Calculations on tetragonal WSi2 (I4/mmm) with r²SCAN+rVV10 yield a net spin moment of 0.00 μB per atom.

With r2SCAN meta-GGA, we obtain for Lu2Pd2Sn (P4/mbm) a net spin moment of 0.00 μB per atom.

With r²SCANh, we obtain for orthorhombic perovskite BiInO3 (Pna21) a net spin moment of 0.00 μB per atom.

With r2SCAN meta-GGA, we obtain for Al4Ge2O8(OH)F3 (Pc) a net spin moment of 0.00 μB per atom.

With r2SCAN meta-GGA, we obtain for SmIr2B2 (Fddd) (remark: 4f moments left out) a net spin moment of 0.00 μB per atom.

Calculations on AgMgGaTe3 (C2221) with HSE06+D3 yield a net spin moment of 0.00 μB per atom.

Calculations on BaCu6As2 (P4/mmm) with DFT (PBEsol) yield a net spin moment of 0.00 μB per atom.

Calculations on BaCa7Ta12O38 (R3) with r2SCAN meta-GGA yield a net spin moment of 0.00 μB per atom.

Calculations on CdAu2GeTe2S2 (C2) with r²SCAN+rVV10 yield a net spin moment of 0.00 μB per atom.

With HSEsol, we obtain for Cs7SrHg4Ge4Te16 (P1) a net spin moment of 0.00 μB per atom.

Calculations on CrCd7Si8As4P12 (P1) with r²SCANh yield a net spin moment of 0.00 μB per atom.

Calculations on HfZr7Mo16O64 (C2/m) with rev-vdW-DF2 yield a net spin moment of 0.00 μB per atom.